Simulation summary

HSE06 predicts that monoclinic ordered Ta0.5Nb0.5CrMo4 (No. 12) has an E_f of 0.18 eV/atom.

r2SCAN predicts that orthorhombic Hf3O8Si (No. 71) has an E_f of -3.54 eV/atom.

r²SCAN+rVV10 gives cubic AgAuMgTi (No. 216) an E_f of -0.28 eV/atom.

PBEsol gives BaCaCu8P4 (C2/m) an E_f of -0.41 eV/atom.

r2SCAN predicts that tetragonal In2PtSc (No. 139) has an E_f of -0.70 eV/atom.

r2SCAN predicts that monoclinic As2Bi2CaO12Pb (No. 5) has an E_f of -1.45 eV/atom.

MACE-MPA-0+D3(BJ) (machine-learned potential) gives triclinic BiO4Ta an E_f of -2.47 eV/atom.

HSE06 gives orthorhombic AuIn4IrSr2 (No. 38) (remark: doubtful: it includes the strain energy of another functional's geometry) an E_f of -0.53 eV/atom.

r²SCAN+SOC predicts that orthorhombic Ge2Si2Ti5W (No. 65) (remark: doubtful: it includes the strain energy of another functional's geometry) has an E_f of -0.37 eV/atom.

rVV10 gives tetragonal In4Mo2Sc (No. 139) (remark: doubtful: it includes the strain energy of another functional's geometry) an E_f of 0.16 eV/atom.

HSE06 predicts that cubic As3B4P (No. 215) has an E_f of -0.21 eV/atom.

SevenNet-l3i5 (machine-learned potential) gives triclinic ordered InSbSe1.5Te1.5 (No. 1) (remark: doubtful: it includes the strain energy of another functional's geometry) an E_f of -0.29 eV/atom.